Calculated properties

tetragonal Nb5 Se4 in I4/m, substitutional Ca on the Nb site (Ca_Nb) (12-fold site), on 1 of 15 sublattice sites
functional: DFT-HSE06
substitution energy: 1.8 eV

orthorhombic Pd2 Ta1 in Immm, substitutional Sb on the Ta site (Sb_Ta), on 1 of 9 sublattice sites
functional: DFT-PBEsol
substitution energy: 0.8 eV

monoclinic TiAl3 (titanium trialuminide) in C2/m, substitutional Sc on the Ti site (Sc_Ti), on 1 of 9 sublattice sites
functional: MACE-MPA-0 (machine-learned potential)
substitution energy: 0.3 eV

trigonal Ba5 O14 V5 in P-3m1, substitutional C on the O site (C_O) (2-fold site), on 1 of 14 sublattice sites
functional: TM
remark: doubtful: it includes the strain energy of another functional's geometry
substitution energy: 6.1 eV

orthorhombic Ge2 Hf2 Pd1 Zn1 in Pmc2_1, substitutional Au on the Zn site (Au_Zn), on 1 of 4 sublattice sites
functional: MACE-MPA-0 (machine-learned potential)
substitution energy: -0.2 eV

tetragonal Sn2 Ti1 V5 in P-4m2, substitutional Ge on the Sn site (Ge_Sn), on 1 of 8 sublattice sites
functional: DFT (LDA)
remark: doubtful: it includes the strain energy of another functional's geometry
substitution energy: -1.0 eV

tetragonal Fe1 Zr3 in P4/mmm, substitutional Co on the Fe site (Co_Fe), on 1 of 8 sublattice sites
functional: DFT-PBEsol
substitution energy: -0.3 eV

tetragonal Ge3 Sr1 in I4/mmm, substitutional Ga on the Ge site (Ga_Ge) (site 2 of 2), on 1 of 24 sublattice sites
functional: optB88-vdW
remark: doubtful: it includes the strain energy of another functional's geometry
substitution energy: -0.1 eV